Simulation summary

With RPBE//r2SCAN+rVV10, we obtain for the ligand transfer F* + HCOOH → HCOO* + HF, which hands HCOO to a top Al atom (originally bonded to 2 O and 2 F) on surface-fluorinated α-Al2O3(0001), 10.2 F nm⁻² (simulation cell with a 1.37 nm² cross-section parallel to the surface) (remark: r2SCAN+rVV10 missed its lab check on barriers; a lower path may exist; the starting site has a lower form) an energy barrier from the adsorbed state of 1.41 eV, a transition-state energy relative to the separated reactants of 0.54 eV, a reverse barrier from the adsorbed products of 0.61 eV and a largest cumulative energy rise from any state to a later one on the reaction and desorption pathway of 1.41 eV.

With r2SCAN molecular dynamics, we obtain for one impact of a neutral 5 eV O atom on rearranged form of amorphous SiO2 with F (incident along the normal, on a line that passes 0.56 Å from F 1.4 Å below the top and 0.92 Å from Si 2.3 Å below the top, slab at 0 K, depths below the host's highest atom, negative above it) (remark: the total energy wasn't well conserved; one trajectory, not a mean; a learned potential made the glass) a kinetic energy carried by the projectile 1.2 fs into the trajectory of 5.02 eV, a kinetic energy carried by the projectile 9.3 fs into the trajectory of 4.92 eV, a kinetic energy carried by the projectile 17.8 fs into the trajectory of 3.31 eV, a kinetic energy carried by the projectile 32.7 fs into the trajectory of 1.34 eV, a kinetic energy carried by the projectile 47.7 fs into the trajectory of 1.01 eV and a kinetic energy carried by the projectile 64 fs into the trajectory of 1.54 eV.

Calculations on the reaction Y* + 3 F* + 3 SiI4(g) → Y vacancy + YI3(g) + 3 SiFI3(g) at a top Y atom (originally bonded to 8 F) on (010) YF3 surface (simulation cell with a 1.66 nm² cross-section parallel to the surface) with ωB97M-V//r2SCAN+rVV10 (remark: r2SCAN+rVV10 missed its lab check on which materials etch) yield a net reaction energy per atom removed of 5.23 eV.

With ωB97X-D3(BJ), we obtain for the gas-phase oxidative addition PtCl2(CO)2 + HBr → PtHBrCl2(CO)2 a Pt Hirshfeld charge (product) of 0.43 e.